When a surface O atom (bonded to Si, and to Si of the adsorbate; 0.4 Å below the adsorbate-free surface's top heavy atom) beside the adsorbed product of the step O-SiCl3* + H2O → O-SiCl2(OH)* + HCl (earlier: SiCl4 binds at O-H and loses Cl as HCl) on a-SiO2 (4.1 OH/nm²) (coverage 0.69 per nm²) is calculated with r2SCAN on r2SCAN+rVV10 geometries (remark: one small patch, and a learned potential made the glass; the surface is metastable, as it has a lower form; the product may have lower forms), the ground-state Bader charge of O is -1.61 e and the atoms-in-molecules (AIM) charge on O with the core vacancy present and its charge counted is -0.90 e.
When a defect pair of substitutional Si on the Al site and a native O interstitial in alpha-aluminum oxide (charge +1) is calculated with r2SCAN, the q_Bader(O) for one atom 2.5 Å from the defect center is -1.67 e, the q_Bader(Al) for one atom 2.8 Å from the defect center is 2.51 e, the q_Bader(Al) for one atom 2.9 Å from the defect center is 2.52 e, the q_Bader(O) for one atom 2.9 Å from the defect center is -1.67 e, the O Bader charge averaged over 2 atoms located 3.0 Å from the center of the defect is -1.67 e and the Al Bader charge averaged over 3 atoms located 3.2 Å from the center of the defect is 2.51 e.